DD-PBE0 on HSE06 geometries gives a substitutional Sc impurity at the Hf site neighboring a substitutional Lu impurity at the Hf site in m-HfO2 (charge -1, spin 1/2, about C1 symmetry, nucleus: O with 3 Hf at 2.04 to 2.19 Å, 2.71 Å from the atom with the most spin) (remark: this charge is never the stable one; the sign means little, as η is near 1) a CQ(¹⁷O) of -1.57 MHz.